Calculated properties

[DFT (r2SCAN)] Re8B8H (P-6m2), non-spin-polarized: calculated energy gap = 0.00 eV
[DFT (r2SCAN)] HfTi2C2As (P63/mmc): crystal density = 7.92 g cm⁻³, signed distance to the hull of all other phases (positive above) = -5 meV/atom, cohesive energy (E_coh) = 6.69 eV/atom, Fermi-level density of states = 0.41 per eV per atom
[DFT (r2SCAN)] ScPd2Al (I4/mmm): shear modulus of elasticity = 48 GPa, modulus of elasticity in tension = 129 GPa
[r²SCAN+rVV10] CuNi3Te4 (C2/m), (1 0 -1) face, non-spin-polarized: E_vac − E_F = 4.73 eV
[DFT-PBEsol] Sc2Pt2In (P42/mnm): total magnetic moment per atom = 0.00 Bohr magnetons per atom
[DFT (r2SCAN)] Pd5Cu2Ga (P4/mmm), (1 1 1) face: E_vac − E_F = 4.72 eV
[r²SCAN+rVV10] BeZnAsI (Pna21): crystal density = 4.86 g cm⁻³, signed distance to the hull of all other phases (positive above) = 47 meV/atom, cohesive energy (E_coh) = 2.85 eV/atom
[the study of adsorption in HSE06 (starting from r²SCAN's structures)] Ag2ScAlHf2Se8 (P2221), (1 1 0) face, slab: large: HSE06 adsorption energy of CO = -0.61 eV
[r²SCAN+U+rVV10] NaNi2AlO6 (Cmcm), (0 0 1) face, non-spin-polarized: valence band maximum below the vacuum level = 5.04 eV
[DFT (r2SCAN)] HfNbC (P3m1): ΔE_f = -0.64 eV/atom
[the study of adsorption in HSE06 (starting from r²SCAN+rVV10's structures)] InAl2As3 (Cc), (010) surface: energy of oxygen adsorption with the Heyd–Scuseria–Ernzerhof (HSE06) functional = 0.27 eV, energy of sulfur adsorption with the Heyd–Scuseria–Ernzerhof (HSE06) functional = 0.00 eV, difference in adsorption energies (O minus S) at the HSE06 level = 0.27 eV
[DFT (r2SCAN)] YIrZn (Pnma), (1 0 1) face: E_vac − E_F = 4.07 eV
[DFT (r2SCAN)] Lu2MoO6 (C2/c): shear modulus of elasticity = 58 GPa, modulus of elasticity in tension = 152 GPa
[DFT (r2SCAN)] Ba4Sr5B6N12 (P-43m): crystal density = 4.24 g cm⁻³, signed distance to the hull of all other phases (positive above) = 19 meV/atom, cohesive energy (E_coh) = 5.38 eV/atom
[DFT (r2SCAN)] Ru2GeSi (P21), (10-1) surface: surface energy γ = 2.02 J m-2
[DFT (r2SCAN)] PdHf11O24 (P1), (-111) surface: surface energy γ = 1.49 J m-2
[DFT (r2SCAN)] Cu2BeSnS4 (I-42m), (1 1 0) face (remark: may be polar): surface energy γ = 0.55 J m-2
[r²SCAN+rVV10] Mg32InBi26 (P-31m), (0001) surface: surface energy γ = 0.34 J m-2
[DFT (r2SCAN)] Ba2Pd3PtTl2In2 (Pm), (0 1 0) face: surface energy γ = 0.72 J m-2
[hybrid DFT (HSE06)] La5LuSi12N22 (P4nc): total magnetic moment per atom = 0.00 Bohr magnetons per atom
[hybrid DFT (HSE06)] WB2S4 (P-6m2): calculated energy gap = 2.47 eV
[DFT (r2SCAN)] Hf4As8O27 (P1): calculated energy gap = 3.31 eV
[DFT-PBEsol] Ca2Zr3Ge4 (P21/c): average energy of a set of vacancies = 1.96 eV
[r²SCAN+rVV10] α-quartz-type GaAsO4 (P3121): incompressibility = 40 GPa
[r²SCAN+rVV10] Cd2Zn2PSe2I (Pc): incompressibility = 51 GPa
[hybrid DFT (HSE06)] Cu2Cd3Ge2S8 (P-4): calculated energy gap = 1.98 eV
[the study of a defect (r²SCAN, against HSE06's band edges)] GaAlB2O6 (C2/c), F on O's site: formation energy of the defect with the Fermi level at mid-gap, under growth conditions that favour it = 1.05 eV
[DFT (r2SCAN)] RuZnSn (Cmcm), (0 0 1) face (remark: on (001), next to Ru): r2SCAN energy of H2 fragments coadsorbed on neighboring sites = -1.16 eV
[G0W0 from r²SCAN] barium borophosphate (P3221): calculated G₀W₀ quasiparticle band gap = 9.01 eV
[DFT (r2SCAN)] AgCu2NbTe4 (P-42m): volume = 28.5 Å³ per atom
[DFT (r2SCAN)] Mn7Co (Im-3m): formation energy E_f of the most favorable swap defect between two different elements = -0.50 eV
[DD-r²SCANH with spin-orbit coupling] Cd2AlTaO6 (R-3): calculated energy gap = 4.81 eV